DFT results

triclinic NbSe5 in P-1 / r2SCAN+rVV10 / heat of formation: -0.48 eV atom⁻¹